DFT results

Q: What does HSE give for ordered In$_{0.2}$Al$_{0.8}$P$_{0.8}$Sb$_{0.2}$ (#44)?
A: The theoretical band-gap energy is 0.8 eV.

Task: estimate the HSE result for a (100) slab of magnesium silver titanium sulfide (MgAg$_{2}$TiS$_{4}$) (#82) (8.5 Å thick film).
Answer: theoretical band-gap energy 2.2 eV

Task: estimate the HSE result for the (010) surface of MoPd5 (Cmmm) (5.8 Å film).
Answer: theoretical band-gap energy 0.0 eV

Q: What does r²SCAN give for KCdFCl2 (P21/m)?
A: The theoretical band-gap energy is 4.5 eV.

Task: estimate the GGA-PBEsol result for ordered Mg$_{0.75}$Zn$_{0.25}$O (010) (#8) (4.9 Å thick film).
Answer: theoretical band-gap energy 2.5 eV

Task: estimate the LDA result for a two-dimensional structure of 2H-VSe$_{2}$ (#194) (thickness 1 layer) (remark: doubtful: the gap is so narrow that the bands may be crossed or inverted).
Answer: theoretical band-gap energy 0.1 eV

Task: estimate the PBEsol+SOC result for OsO2Cl2 (I4/mmm).
Answer: theoretical band-gap energy 0.0 eV

Q: What does GGA-PBEsol give for a (311) slab of barium boride (BaB$_{6}$) (#221) (5.1 Å thick film)?
A: The theoretical band-gap energy is 0.0 eV.